Simulation summary

When non-polar orthorhombic (Pbcn) HfO2 with Ca on 3.12% of the cation sites, compensating vacancies on 1.56% of the O sites and uncompensated vacancies on 1.56% of the O sites (stress-free, one quasi-random Hf31CaO62 cell) is calculated with r2SCAN (remark: not checked against measurements), the energy relative to the polar orthorhombic Pca2_1 phase is 49.8 meV per formula unit.